Simulation summary

According to r²SCAN, monoclinic bismuth beryllium oxide Bi$_2$Be$_2$O$_5$ (C2, no. 5) has a crystallographic density D$_x$ of 7.51 g/cc, a decomposition energy ΔE$_d$ (compound minus competing phases) of 313 meV/atom and an atomisation energy per atom of 4.65 eV/atom. According to r²SCAN, monoclinic NaInSi$_2$O$_6$ (C2/c, no. 15) has a crystallographic density D$_x$ of 4.13 g/cc, a decomposition energy ΔE$_d$ (compound minus competing phases) of -30 meV/atom and an atomisation energy per atom of 5.62 eV/atom. In experiments on it, the density is 4.13 g/cm³ (pyroxene, calculated from X-ray cell). At the PBE+U level, orthorhombic barium manganese iron oxide Ba$_2$MnFeO$_5$ (Aem2, no. 39) shows a crystallographic density D$_x$ of 5.85 g/cc. According to r²SCAN+U, orthorhombic lithium manganese iron oxide LiMnFeO$_4$ (Imma, no. 74) has a crystallographic density D$_x$ of 4.26 g/cc. At the r²SCAN level, tetragonal magnesium manganese beryllium arsenide MgMn$_4$BeAs$_4$ (P$\bar{4}$m2, no. 115) shows a crystallographic density D$_x$ of 4.64 g/cc, a decomposition energy ΔE$_d$ (compound minus competing phases) of 55 meV/atom and an atomisation energy per atom of 3.41 eV/atom. According to r²SCAN, tetragonal potassium thallium fluoride KTlF$_4$ (P4/mmm, no. 123) has a crystallographic density D$_x$ of 5.87 g/cc, a decomposition energy ΔE$_d$ (compound minus competing phases) of 38 meV/atom and an atomisation energy per atom of 3.43 eV/atom. Measurements on KTlF4 (P31) find a density of 5.65 g/cm³ (measured density). At the r²SCAN+rVV10 level, Li7Cr2O2F9 (C2/m) shows a crystallographic density D$_x$ of 3.12 g/cc, a decomposition energy ΔE$_d$ (compound minus competing phases) of 84 meV/atom and an atomisation energy per atom of 4.62 eV/atom. According to GGA-PBE, tetragonal thulium platinum silicide TmPt$_2$Si$_2$ (P4/nmm, no. 129) has a crystallographic density D$_x$ of 11.90 g/cc, a decomposition energy ΔE$_d$ (compound minus competing phases) of -49 meV/atom and a Fermi-level density of states of 0.47 per eV per atom. At the r²SCAN level, hexagonal La$_3$Ir$_9$Ge$_4$Si$_2$ (P$\bar{6}$2m, no. 189) shows a crystallographic density D$_x$ of 13.21 g/cc, an atomisation energy per atom of 6.41 eV/atom and a Fermi-level density of states of 0.28 per eV per atom. At the r²SCAN level, MnIrAs (P21/m) shows a crystallographic density D$_x$ of 11.21 g/cc, a decomposition energy ΔE$_d$ (compound minus competing phases) of 208 meV/atom, an atomisation energy per atom of 4.69 eV/atom and a Fermi-level density of states of 0.41 per eV per atom. At the r²SCAN+rVV10 level, cubic lithium silver arsenide Li$_2$AgAs (F$\bar{4}$3m, no. 216) shows a crystallographic density D$_x$ of 5.33 g/cc, a decomposition energy ΔE$_d$ (compound minus competing phases) of 40 meV/atom and an atomisation energy per atom of 2.88 eV/atom. At the r²SCAN level, tetragonal europium orthoniobate (EuNbO$_4$) (I4$_1$/amd, no. 141) shows a crystallographic density D$_x$ of 5.63 g/cc, a decomposition energy ΔE$_d$ (compound minus competing phases) of 128 meV/atom and an atomisation energy per atom of 6.36 eV/atom. According to GGA-PBE, tetragonal Zr-Cu compound Zr$_2$Cu (I4/mcm, no. 140) has a crystallographic density D$_x$ of 7.10 g/cc, a decomposition energy ΔE$_d$ (compound minus competing phases) of 23 meV/atom, an atomisation energy per atom of 5.43 eV/atom and a Fermi-level density of states of 1.40 per eV per atom. At the r²SCAN level, ClF5 (P4/n) shows a crystallographic density D$_x$ of 2.42 g/cc, a decomposition energy ΔE$_d$ (compound minus competing phases) of -199 meV/atom and an atomisation energy per atom of 1.61 eV/atom. At the r²SCAN level, orthorhombic zirconium phosphide Zr$_3$P (Pnma, no. 62) shows a crystallographic density D$_x$ of 6.35 g/cc, a decomposition energy ΔE$_d$ (compound minus competing phases) of 19 meV/atom, an atomisation energy per atom of 6.04 eV/atom and a Fermi-level density of states of 0.81 per eV per atom. According to r²SCAN, BaCuO2 (I4/mmm) has a crystallographic density D$_x$ of 6.30 g/cc, a decomposition energy ΔE$_d$ (compound minus competing phases) of 77 meV/atom, an atomisation energy per atom of 4.69 eV/atom and a Fermi-level density of states of 0.28 per eV per atom.